- m-HfO2 (100) slab in vacuum (P21/c, 4 cation layers), bare: LDA on r2SCAN+rVV10 geometries (remark: not checked against measurements) surface formation energy (mean of both faces) 2.03 J/m2, energy with respect to the bulk monoclinic (P21/c) phase 861.0 meV per cation, vacuum-level difference ΔE_vac between the two sides (absolute value) 0.00 eV
- polar o-phase (Pca21) Hf0.5Zr0.5O2 (011) film with 8 layers of metal ions and vacuum on both sides, polar axis c, Hf and Zr in alternate planes, with 1 × (OH⁻ added on the positive face and H⁺ added on the negative face) per 37 Å² cell: r2SCAN+rVV10 (remark: not checked against measurements) surface formation energy (mean of both faces, relative to the crystal and free H2O at 0 K) 1.40 J/m2, E_form from bulk monoclinic P21/c and free molecular H2O at 0 K 446.7 meV per cation, E(parent bulk) − E(monoclinic P21/c bulk) 38.7 meV per cation
- a free-standing (100) film of 6 cation layers cut from monoclinic (P21/c) ZrO2, with 3 H2O taken up on each face per 28 Å² cell: r2SCAN+rVV10 (remark: this method missed its lab check) surface formation energy (mean of both faces, relative to the crystal and free H2O at 0 K) -0.47 J/m2, integral adsorption energy per H2O, starting from the uncovered film (negative for exothermic uptake) -1.392 eV